Within r2SCAN meta-GGA, neutral antisite phosphorus on the arsenic sublattice (P_As) in CaMg₂PAs [P3m1, no. 156] (45-atom cell) is found to have an average nearest-neighbor outward relaxation at the defect site of -0.032 Å and a maximum atomic displacement in the host lattice of 0.041 Å.
Neutral antisite scandium on the barium sublattice (Sc_Ba) (site 2 of 2) in Ba₃ScFe₂O₉ [P3̄m1, no. 164] (30-atom cell) was studied in r2SCAN meta-GGA, where its average nearest-neighbor outward relaxation at the defect site equals -0.015 Å and its maximum atomic displacement in the host lattice equals 0.698 Å.
A neutral indium vacancy (V_In) (site 4 of 7) in In₇GaSe₆S₂ [Pm, no. 6] (32-atom cell) was studied in r²SCAN+D3(BJ), where its average nearest-neighbor outward relaxation at the defect site equals -0.371 Å and its maximum atomic displacement in the host lattice equals 1.251 Å.
Within r2SCAN meta-GGA, neutral antisite zinc on the iridium sublattice (Zn_Ir) (next to 8 Ir and 4 Zn) in Ir₂CuZn [P4mm, no. 99] (32-atom cell) is found to have an average nearest-neighbor outward relaxation at the defect site of 0.006 Å and a maximum atomic displacement in the host lattice of 0.033 Å.